When Pb4Hf2ZrNbO12 in I4/mmm is calculated with TPSS (remark: doubtful: it includes the strain energy of another functional's geometry), the mixing enthalpy with respect to P4/mmm Pb2HfNbO6 and P4/mmm Pb2HfZrO6 is 4.399 meV per atom.